Calculated properties

r²SCAN predicts that polar Pca2₁ HfO$_{2}$ containing Pb on 3.12% of cation sites together with compensating O-site vacancies on 1.56% of O sites (σ = 0, Hf$_{31}$PbO$_{63}$ SQS (one configuration), homogeneous P reversal through Pbcm, O anions traversing the metal planes) (remark: not checked against measurements) has a switching barrier of 170.1 meV per formula unit, an energy of the reversed state relative to the start, with the dopants left in place of 0.0 meV per formula unit and a spontaneous polarization (half the charge switched along c) of 67.7 μC/cm².
HSE06 on r²SCAN+rVV10 geometries predicts that zirconium-doped HfO$_{2}$ in the polar Pca2_1 phase, Zr on 50% of cation sites (zero pressure, single Hf$_{16}$Zr$_{16}$O$_{64}$ SQS realization, uniform (no nucleation or domain walls) switching through the tetragonal phase) (remark: not checked against measurements) has a switching barrier of 59.4 meV per formula unit.
GGA-PBEsol predicts that wurtzite-structure Ga$_{0.75}$Sc$_{0.25}$N with 4.17% of its cation sites occupied by Gd (fully relaxed, one Ga$_{34}$Sc$_{12}$Gd$_{2}$N$_{48}$ SQS, lowest unconstrained polarization switching pathway found for 48 f.u.) (remark: not checked against measurements) has a switching barrier of 80.5 meV per formula unit.
r²SCAN predicts that polar Pca2₁ HfO$_{2}$ containing Ca on 3.12% of cation sites together with compensating O-site vacancies on 1.56% of O sites (0% biaxially strained (001) film, disorder represented by a single Hf$_{31}$CaO$_{63}$ SQS, concerted polarization flip along the tetragonal pathway) (remark: not checked against measurements) has a switching barrier of 69.6 meV per formula unit, an energy of the reversed state relative to the start, with the dopants left in place of 16.3 meV per formula unit and a spontaneous polarization (half the charge switched along c) of 47.9 μC/cm².
GGA-PBEsol gives wurtzite-structure AlN with 16.7% of its cation sites occupied by Er (0 GPa, one Al$_{40}$Er$_{8}$N$_{48}$ quasirandom supercell, spatially uniform +P to −P switching through P6_3/mmc) (remark: not checked against measurements) a switching barrier of 186.7 meV per formula unit, an energy of the reversed state relative to the start, with the dopants left in place of 3.8 meV per formula unit and a spontaneous polarization (half the charge switched along c) of 119.8 μC/cm².
r²SCAN gives polar orthorhombic (Pca21) HfO2 with Sn on 3.12% of the cation sites (stress-free, one quasi-random Hf31SnO64 cell, lowest unconstrained path found for polarization reversal in 32 formula units) (remark: not checked against measurements) a switching barrier of 65.4 meV per formula unit.
LDA predicts that Zn/O co-substituted wurtzite AlN (8.33% of cation sites Zn, 8.33% of anion sites O) (fully relaxed, one Al$_{44}$Zn$_{4}$N$_{44}$O$_{4}$ SQS, lowest unconstrained polarization switching pathway found for 48 f.u.) (remark: not checked against measurements) has a switching barrier of 90.8 meV per formula unit.
HSE06 on r²SCAN+rVV10 geometries predicts that cerium-doped ZrO$_{2}$ in the polar Pca2_1 phase, Ce on 12.5% of cation sites (unstressed, a single quasi-random Zr$_{28}$Ce$_{4}$O$_{64}$ supercell, uniform P reversal in which polar and spacer layers trade places) (remark: not checked against measurements) has a switching barrier of 24.0 meV per formula unit.
r²SCAN predicts that Y,Ta-codoped polar orthorhombic Hf$_{0.5}$Zr$_{0.5}$O$_{2}$ (Pca2₁) with 12.5% Y and 12.5% Ta on the cation sites (zero pressure, single Hf$_{12}$Zr$_{12}$Y$_{4}$Ta$_{4}$O$_{64}$ SQS realization, uniform (no nucleation or domain walls) switching through the tetragonal phase) (remark: not checked against measurements) has a switching barrier of 39.2 meV per formula unit, an energy of the reversed state relative to the start, with the dopants left in place of -3.5 meV per formula unit and a spontaneous polarization (half the charge switched along c) of 50.2 μC/cm².
r²SCAN+rVV10 predicts that Mo-doped polar orthorhombic (Pca2_1) Hf$_{0.5}$Zr$_{0.5}$O$_{2}$ with Mo on 12.5% of the cation sites and compensating vacancies on 6.25% of the cation sites (fully relaxed, one Zr$_{14}$Hf$_{12}$Mo$_{4}$O$_{64}$ SQS, lowest unconstrained polarization switching pathway found for 32 f.u.) (remark: not checked against measurements) has a switching barrier of 27.5 meV per formula unit.
LDA predicts that wurtzite-structure Al$_{0.75}$Sc$_{0.25}$N with 8.33% of its cation sites occupied by Y (film orientation (0001), biaxial strain -1%, one Al$_{32}$Sc$_{12}$Y$_{4}$N$_{48}$ SQS, switching path: uniform, via layered hexagonal) (remark: not checked against measurements) has a switching barrier of 297.5 meV per formula unit and an energy of the reversed state relative to the start, with the dopants left in place of 13.8 meV per formula unit.
r²SCAN+rVV10 gives polar Pca2₁ ZrO$_{2}$ containing Gd on 6.25% of cation sites together with compensating O-site vacancies on 1.56% of O sites (uniform cation-plane-crossing switching path through Pbcm (oxygen crosses), (001) film, ε$_{biax}$ = 0%, one quasirandom Zr$_{30}$Gd$_{2}$O$_{63}$ cell) (remark: not checked against measurements) a switching barrier of 147.8 meV per formula unit, an energy of the reversed state relative to the start, with the dopants left in place of 16.0 meV per formula unit and a spontaneous polarization (half the charge switched along c) of 67.8 μC/cm².
GGA-PBEsol gives wurtzite Zn0.67Mg0.33O with uncompensated vacancies on 6.25% of the O sites (stress-free, one quasi-random Zn32Mg16O45 cell, lowest unconstrained path found for polarization reversal in 48 formula units) (remark: not checked against measurements) a switching barrier of 52.2 meV per formula unit.
LDA predicts that ZrO$_{2}$ (polar orthorhombic, Pca2_1) co-doped with Gd on 3.12% and Ga on 3.12% of cation sites, with charge-compensating vacancies on 1.56% of the O sublattice (σ = 0, Zr$_{30}$GdGaO$_{63}$ SQS (one configuration), homogeneous P reversal through Pbcm, O anions traversing the metal planes) (remark: not checked against measurements) has a switching barrier of 117.0 meV per formula unit, an energy of the reversed state relative to the start, with the dopants left in place of 3.9 meV per formula unit and a spontaneous polarization (half the charge switched along c) of 68.1 μC/cm².
LDA gives orthorhombic Pca2₁ Hf$_{0.5}$Zr$_{0.5}$O$_{2}$ (+1% biaxially strained (111) film, disorder represented by a single Hf$_{16}$Zr$_{16}$O$_{64}$ SQS, concerted polarization flip along the tetragonal pathway) (remark: not checked against measurements) a switching barrier of 53.4 meV per formula unit and a spontaneous polarization (half the charge switched along c) of 54.4 μC/cm².
LDA predicts that wurtzite Zn$_{0.67}$Mg$_{0.33}$O doped with Sn (2.08% of cation sites), charge-compensated by cation vacancies (2.08% of cation sites) (0 GPa, one Zn$_{30}$Mg$_{16}$SnO$_{48}$ quasirandom supercell, spatially uniform +P to −P switching through P6_3/mmc) (remark: not checked against measurements) has a switching barrier of 25.8 meV per formula unit, an energy of the reversed state relative to the start, with the dopants left in place of 2.7 meV per formula unit and a spontaneous polarization (half the charge switched along c) of 75.2 μC/cm².
r²SCAN predicts that polar orthorhombic (Pca21) Hf0.5Zr0.5O2 with Al on 6.25% of the cation sites and compensating vacancies on 1.56% of the O sites ((001) film at -1% biaxial strain, one quasi-random Hf15Zr15Al2O63 cell, uniform polarization reversal with the polar and spacer layers swapping roles) (remark: not checked against measurements) has a switching barrier of 38.9 meV per formula unit, an energy of the reversed state relative to the start, with the dopants left in place of 24.5 meV per formula unit and a spontaneous polarization (half the charge switched along c) of 43.2 μC/cm².
HSE06 on r²SCAN+rVV10 geometries predicts that Mo-doped polar orthorhombic (Pca2_1) ZrO$_{2}$ with Mo on 6.25% of the cation sites and compensating vacancies on 3.12% of the cation sites (σ = 0, Zr$_{29}$Mo$_{2}$O$_{64}$ SQS (one configuration), homogeneous P reversal through Pbcm, O anions traversing the metal planes) (remark: not checked against measurements) has a switching barrier of 155.2 meV per formula unit.
r²SCAN predicts that wurtzite GaN with Mg on 16.7% of the cation sites and Ti on 16.7% of the cation sites (stress-free, one quasi-random Ga32Mg8Ti8N48 cell, lowest unconstrained path found for polarization reversal in 48 formula units) (remark: not checked against measurements) has a switching barrier of 89.7 meV per formula unit.
GGA-PBEsol gives polar orthorhombic (Pca21) HfO2 with Dy on 6.25% of the cation sites and compensating vacancies on 1.56% of the O sites (stress-free, one quasi-random Hf30Dy2O63 cell, lowest unconstrained path found for polarization reversal in 32 formula units) (remark: not checked against measurements) a switching barrier of 50.1 meV per formula unit.
HSE06 on r²SCAN+rVV10 geometries predicts that polar orthorhombic (Pca21) Hf0.5Zr0.5O2 with La on 6.25% of the cation sites and Ta on 6.25% of the cation sites (stress-free, one quasi-random Hf14Zr14La2Ta2O64 cell, uniform polarization reversal with the polar and spacer layers swapping roles) (remark: not checked against measurements; may be too low, as this method's own top may lie elsewhere; another path to the same state is lower) has a switching barrier of 31.5 meV per formula unit.
LDA predicts that polar orthorhombic (Pca21) HfO2 with uncompensated vacancies on 1.56% of the O sites (stress-free, Hf32O63 cell, uniform polarization reversal with the polar and spacer layers swapping roles) (remark: not checked against measurements; another path to the same state is lower) has a switching barrier of 146.8 meV per formula unit.
GGA-PBEsol gives wurtzite GaN co-doped with Mg (16.7% of cation sites) and Si (16.7% of cation sites) (0 GPa, one Ga$_{32}$Mg$_{8}$Si$_{8}$N$_{48}$ quasirandom supercell, spatially uniform +P to −P switching through P6_3/mmc) (remark: not checked against measurements) a switching barrier of 394.5 meV per formula unit, an energy of the reversed state relative to the start, with the dopants left in place of 2.6 meV per formula unit and a spontaneous polarization (half the charge switched along c) of 134.0 μC/cm².
LDA gives Sc,Ta-codoped polar orthorhombic Hf$_{0.5}$Zr$_{0.5}$O$_{2}$ (Pca2₁) with 3.12% Sc and 3.12% Ta on the cation sites (σ = 0, Hf$_{15}$Zr$_{15}$ScTaO$_{64}$ SQS (one configuration), homogeneous P reversal through Pbcm, O anions traversing the metal planes) (remark: not checked against measurements) a switching barrier of 147.8 meV per formula unit, an energy of the reversed state relative to the start, with the dopants left in place of 0.2 meV per formula unit and a spontaneous polarization (half the charge switched along c) of 67.0 μC/cm².
GGA-PBEsol predicts that wurtzite GaN co-doped with Zn (16.7% of cation sites) and Zr (16.7% of cation sites) (0 GPa, one Ga$_{32}$Zn$_{8}$Zr$_{8}$N$_{48}$ quasirandom supercell, spatially uniform +P to −P switching through P6_3/mmc) (remark: not checked against measurements) has a switching barrier of 260.3 meV per formula unit, an energy of the reversed state relative to the start, with the dopants left in place of -4.1 meV per formula unit and a spontaneous polarization (half the charge switched along c) of 121.3 μC/cm².
LDA gives polar orthorhombic (Pca21) HfO2 ((001) film at +3% biaxial strain, lowest unconstrained path found for polarization reversal in 32 formula units) (remark: not checked against measurements; the path passes a structure below both polar states; its saddle is one of uniform reversal) a switching barrier of 21.6 meV per formula unit.
r²SCAN+rVV10 predicts that wurtzite ZnO doped with Ti (2.08% of cation sites), charge-compensated by cation vacancies (2.08% of cation sites) (fully relaxed, one Zn$_{46}$TiO$_{48}$ SQS, lowest unconstrained polarization switching pathway found for 48 f.u.) (remark: not checked against measurements) has a switching barrier of 57.5 meV per formula unit.
LDA predicts that vacancy-compensated Sr-doped Pca2₁ HfO$_{2}$ (Sr on 6.25% of cation sites, vacancies on 3.12% of O sites) with the dopants filling adjacent cation planes normal to b in turn (zero stress, Hf$_{30}$Sr$_{2}$O$_{62}$ supercell, homogeneous switching via Pbcm with O atoms crossing the cation planes) (remark: not checked against measurements) has a switching barrier of 175.9 meV per formula unit, an energy of the reversed state relative to the start, with the dopants left in place of -0.2 meV per formula unit and a spontaneous polarization (half the charge switched along c) of 64.2 μC/cm².
LDA gives wurtzite AlN with Ca on 8.33% of the cation sites and Si on 8.33% of the cation sites ((0001) film at -2% biaxial strain, one quasi-random Al40Ca4Si4N48 cell, uniform polarization reversal through the layered hexagonal structure) (remark: not checked against measurements) a switching barrier of 597.6 meV per formula unit, an energy of the reversed state relative to the start, with the dopants left in place of 1.1 meV per formula unit and a spontaneous polarization (half the charge switched along c) of 143.8 μC/cm².
HSE06 on r²SCAN+rVV10 geometries gives wurtzite AlN co-doped with Mg (12.5% of cation sites) and Hf (12.5% of cation sites) (0 GPa, one Al$_{36}$Mg$_{6}$Hf$_{6}$N$_{48}$ quasirandom supercell, spatially uniform +P to −P switching through P6_3/mmc) (remark: not checked against measurements) a switching barrier of 115.1 meV per formula unit.
HSE06 on r²SCAN+rVV10 geometries gives wurtzite AlN co-doped with Zn (8.33% of cation sites) and Ti (8.33% of cation sites) (0 GPa, one Al$_{40}$Zn$_{4}$Ti$_{4}$N$_{48}$ quasirandom supercell, spatially uniform +P to −P switching through P6_3/mmc) (remark: not checked against measurements) a switching barrier of 176.7 meV per formula unit.
GGA-PBEsol gives Hf$_{0.5}$Zr$_{0.5}$O$_{2}$ (polar orthorhombic, Pca2_1) co-doped with La on 3.12% and Y on 3.12% of cation sites, with charge-compensating vacancies on 1.56% of the O sublattice (fully relaxed, one Hf$_{15}$Zr$_{15}$LaYO$_{63}$ SQS, lowest unconstrained polarization switching pathway found for 32 f.u.) (remark: not checked against measurements) a switching barrier of 36.4 meV per formula unit.